Computed values

1. Ag2CuSn in Pmm2: PET-MAD-S 1.6 (machine-learned potential) volume 17.3 Å³ per atom
2. HfSeTe in P2/m: vdW-DF-cx volume 27.0 Å³ per atom